Relaxed structures from a DFT study of N on As's site at the As core of the 30° Shockley partial in GaAs (F-43m)

They can include metastable forms and reference structures, such as a clean host or a free molecule. Learned potentials proposed many of the starting structures, and made any amorphous part.

The defect in the dipole's cell (As287Ga288N), relaxed in r2SCAN:
576
Lattice="21.4436 -19.6645 0.9696 20.3312 19.6645 -0.8532 0 0 16.0337" pbc="T T T"
As 12.495 9.405 -0.36
Ga 28.766 10.294 -0.288
As 17.184 6.111 -0.183
As 24.163 6.136 -0.153
Ga 19.507 6.928 -0.151
Ga 26.472 6.966 -0.206
As 19.486 9.385 -0.163
As 26.46 9.428 -0.21
Ga 14.831 10.215 -0.233
Ga 21.803 10.2 -0.158
As 14.858 12.677 -0.206
As 21.913 2.854 -0.072
Ga 17.235 3.652 -0.117
Ga 24.22 3.68 -0.098
As 21.807 12.656 -0.122
Ga 17.192 13.489 -0.132
Ga 24.117 13.47 -0.149
As 24.154 15.923 -0.073
Ga 22.02 0.4 0.045
As 17.261 15.945 -0.046
Ga 19.596 16.777 -0.02
As 12.911 -0.569 0.143
Ga 15.162 0.348 0.054
Ga 26.856 -2.858 0.236
Ga 12.623 -3.081 0.321
As 29.295 -6.937 0.401
As 31.644 -3.583 0.395
Ga 31.624 -6.066 0.495
Ga 10.724 -5.876 0.473
N 10.723 -3.852 0.461
As 8.459 -6.914 0.595
Ga 6.124 -2.933 0.723
Ga 34.003 -2.803 0.861
As 6.15 -0.456 0.861
Ga 3.918 0.435 0.968
As 41.229 -0.423 1.1
Ga 38.939 0.413 1.161
As 4.23 2.877 1.203
As 34.164 -0.359 1.279
Ga 6.598 3.661 1.265
As 6.644 6.125 1.368
Ga 34.486 3.76 1.504
As 34.521 6.206 1.533
Ga 8.984 6.924 1.557
Ga 11.329 10.254 1.617
As 9.623 -0.699 1.744
As 11.425 2.793 1.684
As 32.189 3.002 1.673
As 13.688 6.121 1.721
Ga 29.908 7.011 1.668
As 29.89 9.454 1.692
Ga 13.737 3.663 1.798
Ga 27.678 3.685 1.848
As 27.623 6.144 1.788
Ga 16.015 6.94 1.805
As 16.001 9.398 1.784
As 22.966 9.388 1.84
Ga 18.327 10.211 1.838
Ga 25.277 10.204 1.801
As 25.27 12.653 1.833
As 18.423 2.849 1.91
As 25.381 2.858 1.909
Ga 20.738 3.666 1.919
As 20.678 6.119 1.861
Ga 22.992 6.936 1.851
As 18.344 12.668 1.875
Ga 20.665 13.485 1.893
As 23.213 -0.42 2.047
As 30.042 -0.405 1.953
Ga 25.515 0.404 2.007
As 20.723 15.941 1.978
Ga 23.043 16.769 1.958
Ga 9.747 -3.146 2.125
As 16.255 -0.421 2.114
Ga 11.772 0.38 2.067
Ga 18.559 0.4 2.066
As 18.732 -16.787 2.208
Ga 21.045 -15.958 2.175
As 21.028 -3.687 2.188
Ga 16.327 -2.87 2.178
Ga 23.344 -2.872 2.19
As 21.107 -13.503 2.251
Ga 16.496 -12.663 2.311
Ga 23.428 -12.687 2.261
As 16.499 -10.214 2.334
As 23.45 -10.23 2.289
Ga 18.808 -9.404 2.291
Ga 25.775 -9.418 2.332
As 18.783 -6.952 2.273
As 25.767 -6.96 2.306
Ga 21.095 -6.139 2.256
As 14.009 -3.718 2.268
As 28.049 -3.678 2.284
Ga 30.372 -2.819 2.32
Ga 11.847 -9.364 2.427
As 11.819 -6.893 2.435
Ga 14.143 -6.159 2.363
Ga 28.092 -6.135 2.377
Ga 32.169 0.66 2.375
As 30.451 -10.262 2.484
As 32.795 -6.933 2.535
Ga 7.237 -6.197 2.601
As 7.371 -3.766 2.615
Ga 7.516 0.359 2.745
Ga 35.138 -6.147 2.757
As 35.196 -3.688 2.843
Ga 37.554 -2.886 2.938
As 2.84 -0.43 2.974
Ga 0.555 0.419 3.036
As 37.791 -0.431 3.147
Ga 35.508 0.374 3.244
As 7.814 2.789 3.253
As 35.615 2.866 3.458
Ga 33.366 7.028 3.546
Ga 10.175 3.577 3.61
As 10.166 6.065 3.593
As 12.496 9.404 3.649
Ga 31.082 3.856 3.686
As 31.047 6.273 3.676
Ga 12.494 6.928 3.699
Ga 28.734 10.232 3.72
As 14.924 2.851 3.847
As 28.84 2.866 3.839
As 17.19 6.124 3.826
Ga 26.463 6.949 3.799
As 19.494 9.394 3.843
As 26.432 9.4 3.796
Ga 14.829 10.221 3.776
Ga 21.813 10.21 3.849
As 14.851 12.685 3.806
As 21.912 2.85 3.932
Ga 17.25 3.669 3.896
Ga 24.215 3.669 3.907
As 24.158 6.123 3.853
Ga 19.513 6.938 3.858
As 21.826 12.668 3.883
Ga 17.184 13.491 3.882
Ga 24.142 13.487 3.853
As 24.233 15.945 3.91
Ga 22.051 0.399 4.04
Ga 28.911 0.383 3.977
As 17.244 15.947 3.975
Ga 19.575 16.775 3.996
As 19.753 -0.42 4.06
As 26.624 -0.421 4.055
Ga 15.046 0.406 4.094
As 22.189 -16.784 4.173
Ga 17.578 -15.96 4.23
Ga 24.52 -15.958 4.182
As 17.523 -3.688 4.188
As 24.523 -3.693 4.218
Ga 19.839 -2.872 4.17
As 12.729 -0.448 4.199
As 17.637 -13.5 4.298
As 24.587 -13.502 4.268
Ga 19.948 -12.683 4.264
Ga 26.921 -12.694 4.329
As 19.963 -10.226 4.292
As 26.953 -10.23 4.35
Ga 15.341 -9.407 4.348
Ga 22.28 -9.411 4.289
As 15.321 -6.962 4.343
As 22.261 -6.956 4.27
Ga 17.62 -6.138 4.275
Ga 24.583 -6.147 4.294
Ga 12.934 -2.901 4.31
Ga 26.843 -2.866 4.252
As 13.025 -10.19 4.407
As 29.299 -6.934 4.408
As 10.639 -3.678 4.407
As 31.661 -3.581 4.4
Ga 29.286 -9.409 4.459
Ga 10.681 -6.141 4.486
Ga 31.631 -6.065 4.501
As 8.388 -6.989 4.595
Ga 6.243 -2.914 4.683
As 6.428 -0.449 4.818
Ga 34.045 -2.839 4.855
Ga 4.099 0.409 4.934
Ga 32.255 0.656 4.859
As 41.158 -0.424 5.129
Ga 38.869 0.418 5.204
As 4.258 2.866 5.199
As 34.38 -0.423 5.275
Ga 6.609 3.661 5.251
As 6.653 6.126 5.361
Ga 34.505 3.772 5.478
As 34.523 6.218 5.533
As 32.225 2.983 5.636
Ga 8.99 6.927 5.557
Ga 11.331 10.257 5.625
As 11.389 2.784 5.716
As 13.679 6.115 5.735
Ga 29.899 7.009 5.709
As 29.887 9.445 5.713
Ga 13.725 3.652 5.817
Ga 27.667 3.682 5.827
As 27.615 6.138 5.798
Ga 16.012 6.938 5.814
As 16.001 9.397 5.79
As 22.962 9.386 5.85
Ga 18.33 10.21 5.844
Ga 25.271 10.195 5.813
As 25.263 12.644 5.847
As 30.241 -0.348 5.947
As 18.436 2.857 5.917
As 25.371 2.853 5.918
Ga 20.747 3.67 5.927
As 20.681 6.122 5.868
Ga 22.994 6.933 5.857
As 18.351 12.667 5.878
Ga 20.673 13.487 5.895
Ga 23.07 16.778 5.939
Ga 18.589 0.408 6.042
Ga 25.476 0.399 6.045
As 20.746 15.944 5.968
As 16.299 -0.421 6.062
As 23.184 -0.425 6.073
As 18.716 -16.783 6.221
Ga 21.034 -15.955 6.187
As 21.014 -3.687 6.194
Ga 16.402 -2.873 6.209
Ga 23.332 -2.876 6.198
As 21.1 -13.499 6.262
Ga 16.499 -12.661 6.317
Ga 23.422 -12.678 6.27
As 16.496 -10.212 6.345
As 23.449 -10.222 6.298
Ga 18.805 -9.401 6.299
Ga 25.777 -9.41 6.342
As 25.773 -6.95 6.314
As 18.779 -6.948 6.284
Ga 14.158 -6.162 6.35
Ga 21.091 -6.139 6.267
As 14.115 -3.711 6.293
As 28.07 -3.659 6.288
Ga 30.399 -2.782 6.318
Ga 11.63 0.383 6.271
Ga 11.872 -9.436 6.44
As 11.862 -6.998 6.439
Ga 28.103 -6.121 6.384
As 30.453 -10.261 6.489
As 32.793 -6.93 6.546
Ga 7.236 -6.222 6.627
Ga 9.529 -3.01 6.582
As 7.24 -3.782 6.706
Ga 35.134 -6.143 6.777
As 35.183 -3.683 6.88
As 2.882 -0.419 6.913
Ga 7.362 0.432 6.946
Ga 37.537 -2.872 6.961
Ga 0.59 0.419 6.991
As 9.524 -0.621 7.249
As 37.707 -0.41 7.204
Ga 35.41 0.459 7.335
As 7.765 2.851 7.287
As 35.593 2.921 7.479
Ga 10.153 3.604 7.632
As 10.158 6.083 7.606
Ga 33.367 7.004 7.567
Ga 31.082 3.732 7.674
As 31.066 6.185 7.677
Ga 12.492 6.937 7.709
As 12.498 9.41 7.657
Ga 28.723 10.223 7.729
As 28.81 2.885 7.839
As 17.197 6.135 7.834
Ga 26.456 6.935 7.811
As 26.427 9.386 7.807
Ga 14.834 10.22 7.784
As 14.863 12.681 7.811
Ga 28.995 0.44 7.912
As 21.91 2.849 7.945
As 14.949 2.854 7.854
Ga 17.261 3.684 7.9
Ga 24.215 3.668 7.919
As 24.15 6.12 7.864
Ga 19.518 6.943 7.866
As 19.492 9.396 7.853
Ga 21.809 10.208 7.859
As 21.814 12.663 7.894
Ga 17.197 13.492 7.885
Ga 24.126 13.475 7.865
As 24.159 15.93 7.94
As 26.693 -0.411 8.032
As 17.273 15.949 7.971
Ga 19.613 16.778 7.999
As 19.718 -0.417 8.082
Ga 15.215 0.415 8.072
Ga 22.02 0.397 8.062
As 22.197 -16.785 8.17
Ga 17.577 -15.952 8.247
Ga 24.527 -15.958 8.179
As 17.552 -3.685 8.229
As 24.524 -3.686 8.224
Ga 19.856 -2.869 8.195
As 12.971 -0.455 8.16
As 17.633 -13.495 8.311
As 24.59 -13.503 8.266
Ga 19.945 -12.679 8.275
Ga 26.926 -12.701 8.33
As 19.962 -10.222 8.301
Ga 22.28 -9.408 8.299
As 22.265 -6.952 8.278
Ga 17.615 -6.138 8.291
Ga 24.587 -6.141 8.301
Ga 12.985 -2.916 8.31
Ga 26.849 -2.859 8.252
As 13.023 -10.213 8.447
As 26.954 -10.235 8.355
Ga 15.334 -9.41 8.362
As 15.31 -6.959 8.354
As 29.295 -6.936 8.418
As 31.644 -3.582 8.411
Ga 29.286 -9.411 8.466
Ga 10.728 -6.297 8.487
Ga 31.625 -6.065 8.512
As 10.755 -3.888 8.488
As 8.394 -7.009 8.611
Ga 6.12 -2.899 8.734
Ga 34.004 -2.801 8.878
As 6.151 -0.427 8.876
Ga 3.912 0.44 8.983
As 41.233 -0.422 9.117
Ga 38.941 0.414 9.177
As 4.224 2.883 9.219
As 34.164 -0.357 9.296
Ga 6.585 3.685 9.281
As 6.64 6.142 9.385
Ga 34.483 3.767 9.528
As 34.515 6.214 9.564
Ga 8.985 6.929 9.574
Ga 11.331 10.256 9.635
As 11.43 2.808 9.701
As 32.187 3.004 9.693
As 13.691 6.132 9.739
Ga 29.905 6.999 9.688
As 29.89 9.437 9.711
As 9.591 -0.629 9.782
Ga 13.744 3.676 9.816
As 27.62 6.134 9.806
Ga 16.02 6.948 9.823
As 16.005 9.405 9.802
Ga 25.272 10.2 9.82
As 18.43 2.856 9.928
As 25.378 2.853 9.927
Ga 20.743 3.67 9.938
Ga 27.676 3.678 9.866
As 20.679 6.122 9.879
Ga 22.992 6.935 9.87
As 22.963 9.388 9.859
Ga 18.331 10.216 9.856
As 18.349 12.673 9.892
As 25.27 12.651 9.852
Ga 20.671 13.489 9.911
As 30.041 -0.405 9.971
Ga 25.514 0.4 10.026
As 20.743 15.944 10.001
Ga 23.069 16.771 9.99
As 16.273 -0.417 10.132
As 23.212 -0.422 10.066
Ga 11.77 0.396 10.095
Ga 18.57 0.407 10.087
As 18.732 -16.786 10.224
Ga 21.045 -15.957 10.191
As 21.022 -3.685 10.216
Ga 16.4 -2.869 10.237
Ga 23.34 -2.874 10.212
As 21.106 -13.502 10.267
Ga 16.493 -12.662 10.332
Ga 23.428 -12.686 10.277
As 23.449 -10.229 10.305
Ga 18.805 -9.402 10.311
Ga 25.775 -9.418 10.349
As 25.765 -6.96 10.322
As 18.782 -6.95 10.294
Ga 21.094 -6.138 10.276
As 14.111 -3.706 10.329
As 28.047 -3.678 10.299
Ga 30.37 -2.818 10.336
As 16.494 -10.213 10.357
Ga 14.153 -6.157 10.369
Ga 28.091 -6.135 10.394
Ga 32.169 0.662 10.393
As 30.452 -10.258 10.501
Ga 11.872 -9.432 10.486
As 11.858 -6.992 10.511
Ga 9.567 -3.011 10.462
As 32.797 -6.931 10.552
Ga 7.242 -6.209 10.633
As 7.267 -3.764 10.686
Ga 35.14 -6.146 10.773
Ga 7.508 0.411 10.762
As 35.199 -3.687 10.858
Ga 37.558 -2.886 10.953
As 2.846 -0.427 10.995
Ga 0.559 0.418 11.054
As 37.793 -0.431 11.164
Ga 35.509 0.374 11.261
As 7.8 2.824 11.273
As 35.615 2.866 11.476
Ga 10.171 3.582 11.627
As 10.166 6.068 11.612
Ga 33.366 7.029 11.593
Ga 31.082 3.857 11.708
As 31.046 6.274 11.699
Ga 12.494 6.929 11.718
As 12.497 9.405 11.667
Ga 28.735 10.231 11.732
As 17.189 6.124 11.844
Ga 26.464 6.949 11.816
As 26.433 9.399 11.814
Ga 14.829 10.221 11.794
As 14.851 12.685 11.823
As 14.923 2.849 11.864
As 28.84 2.866 11.859
Ga 17.249 3.668 11.912
Ga 24.216 3.669 11.926
As 24.158 6.123 11.871
Ga 19.512 6.938 11.876
As 19.494 9.394 11.862
Ga 21.813 10.211 11.869
As 21.828 12.669 11.902
Ga 17.185 13.49 11.899
Ga 24.144 13.488 11.875
Ga 28.911 0.384 11.996
As 21.912 2.85 11.952
As 17.246 15.947 11.991
As 24.244 15.946 11.966
Ga 19.578 16.775 12.012
As 19.755 -0.421 12.084
As 26.624 -0.421 12.074
Ga 15.044 0.404 12.103
Ga 22.052 0.399 12.061
As 22.189 -16.784 12.189
Ga 17.579 -15.96 12.248
Ga 24.518 -15.956 12.202
As 24.523 -3.693 12.237
Ga 19.846 -2.872 12.214
As 12.726 -0.451 12.215
As 17.638 -13.5 12.316
As 24.586 -13.501 12.286
Ga 19.949 -12.683 12.281
As 19.964 -10.226 12.309
Ga 22.281 -9.412 12.307
As 22.262 -6.957 12.288
Ga 17.622 -6.138 12.301
Ga 24.584 -6.147 12.312
As 17.532 -3.688 12.261
Ga 12.932 -2.906 12.326
Ga 26.843 -2.866 12.27
Ga 26.92 -12.692 12.352
As 26.953 -10.229 12.369
Ga 15.339 -9.403 12.374
As 15.32 -6.958 12.361
As 29.299 -6.933 12.425
As 31.661 -3.581 12.416
As 13.026 -10.188 12.487
Ga 29.286 -9.407 12.477
Ga 10.68 -6.135 12.505
Ga 31.631 -6.064 12.517
As 8.39 -6.99 12.624
As 10.64 -3.671 12.597
Ga 6.255 -2.909 12.768
As 6.432 -0.445 12.834
Ga 34.045 -2.84 12.87
Ga 32.255 0.655 12.877
Ga 4.102 0.409 12.959
As 41.16 -0.424 13.147
Ga 38.871 0.417 13.22
As 4.257 2.866 13.219
As 34.38 -0.425 13.291
Ga 6.608 3.66 13.283
As 6.652 6.125 13.386
Ga 34.508 3.765 13.501
As 34.53 6.209 13.563
Ga 8.989 6.926 13.576
Ga 11.33 10.256 13.642
As 11.381 2.767 13.732
As 32.227 2.982 13.655
Ga 29.903 7.022 13.73
As 29.888 9.463 13.732
Ga 13.714 3.637 13.834
Ga 27.669 3.691 13.846
As 13.675 6.104 13.753
As 27.619 6.149 13.816
Ga 16.006 6.93 13.832
As 15.998 9.39 13.808
Ga 25.275 10.197 13.833
As 18.429 2.849 13.934
As 25.374 2.859 13.936
Ga 20.742 3.666 13.945
As 20.68 6.119 13.886
Ga 22.993 6.934 13.876
As 22.964 9.385 13.869
Ga 18.326 10.205 13.863
As 25.261 12.644 13.868
As 18.347 12.663 13.896
Ga 20.669 13.485 13.913
As 30.242 -0.348 13.965
As 20.735 15.941 13.991
Ga 23.057 16.775 13.969
As 16.283 -0.43 14.078
As 23.187 -0.423 14.092
Ga 18.578 0.399 14.061
Ga 25.479 0.404 14.064
As 18.718 -16.784 14.238
Ga 21.035 -15.956 14.204
As 21.026 -3.688 14.224
Ga 23.34 -2.874 14.221
As 21.103 -13.5 14.278
Ga 16.502 -12.66 14.336
Ga 23.423 -12.679 14.289
As 23.451 -10.223 14.315
Ga 18.809 -9.403 14.319
As 18.781 -6.951 14.306
As 25.775 -6.951 14.331
Ga 21.093 -6.141 14.288
As 28.073 -3.659 14.305
Ga 16.337 -2.877 14.263
Ga 30.401 -2.782 14.335
Ga 11.624 0.363 14.293
As 16.5 -10.211 14.366
Ga 25.779 -9.411 14.361
Ga 14.147 -6.148 14.357
Ga 28.104 -6.121 14.401
As 14.016 -3.708 14.367
As 30.452 -10.261 14.507
Ga 11.849 -9.36 14.501
As 11.828 -6.891 14.516
As 32.792 -6.931 14.563
Ga 7.228 -6.22 14.659
Ga 35.133 -6.144 14.794
As 7.325 -3.79 14.776
As 35.181 -3.685 14.895
Ga 9.695 -3.144 14.907
As 2.881 -0.422 14.934
Ga 37.534 -2.875 14.975
Ga 0.59 0.419 15.01
Ga 7.375 0.381 14.967
As 37.709 -0.414 15.219
As 9.546 -0.69 15.281
As 7.775 2.813 15.303
Ga 35.412 0.451 15.351
As 35.599 2.911 15.496
Ga 10.152 3.593 15.649
As 10.156 6.074 15.623
Ga 33.365 7.014 15.583
Ga 31.084 3.736 15.691
As 31.068 6.191 15.694
Ga 12.489 6.93 15.725
Ga 28.998 0.443 15.929
As 14.917 2.804 15.871
As 28.812 2.889 15.855
As 26.697 -0.409 16.049
As 19.715 -0.417 16.099
As 22.198 -16.785 16.189
Ga 24.528 -15.961 16.199
As 17.537 -3.689 16.246
As 24.534 -3.686 16.243
Ga 19.847 -2.867 16.212
Ga 17.58 -15.955 16.263
As 17.638 -13.498 16.327
As 24.591 -13.505 16.285
Ga 19.95 -12.681 16.292
As 19.968 -10.225 16.318
Ga 22.284 -9.41 16.316
As 22.269 -6.955 16.296
Ga 17.606 -6.143 16.307
Ga 24.59 -6.141 16.319
Ga 26.927 -12.705 16.353
As 26.954 -10.238 16.375
Ga 15.336 -9.398 16.378
As 15.298 -6.95 16.369
As 13.023 -10.195 16.464
Ga 29.285 -9.412 16.484
